Calculated properties

corundum (aluminium oxide), nearest-neighbor Mg<sub>Al</sub>–Zr<sub>Al</sub> pair, charge -1, spin 1/2, about C1 symmetry, nucleus: O with 3 Al at 1.82 to 1.94 Å and 1 Zr at 2.09 Å, 2.09 Å from the atom with the most spin by hybrid DFT (HSE06) -> smallest-magnitude principal value of the ¹⁷O hyperfine tensor 6.39 MHz, oxygen-17 hyperfine interaction tensor eigenvalue with the middle absolute value 6.75 MHz, oxygen-17 hyperfine interaction tensor eigenvalue farthest from zero -8.86 MHz, core-polarization contribution to the ¹⁷O isotropic hyperfine coupling constant 2.59 MHz
HfZrO<sub>4</sub> (HZO) (No. 7), nearest-neighbor Mg<sub>Hf</sub>–Ti<sub>Hf</sub> pair, polar orthorhombic phase, Hf and Zr in alternate (001) planes, charge -1, spin 1/2, about C1 symmetry, nucleus: O with 2 Hf at 2.02 to 2.21 Å and 1 Zr at 2.16 Å, 2.64 Å from the atom with the most spin by hybrid DFT (HSE06) (remark: this charge is never the stable one) -> smallest-magnitude principal value of the ¹⁷O hyperfine tensor -0.92 MHz, oxygen-17 hyperfine interaction tensor eigenvalue with the middle absolute value -1.11 MHz, oxygen-17 hyperfine interaction tensor eigenvalue farthest from zero -31.6 MHz, core-polarization contribution to the ¹⁷O isotropic hyperfine coupling constant 8.46 MHz